With PET-OMAD-S (machine-learned potential), we obtain for InTeS (P2₁/c, monoclinic) (remark: doubtful: it relaxed to a cell whose proportions differ from the given one's by over 8%) a volume of 26.6 Å³/atom.
With GAM, we obtain for ZrZnPbAl (Pmmm) (-1.6% biaxial strain in the (001) plane) a volume of 19.5 Å³/atom.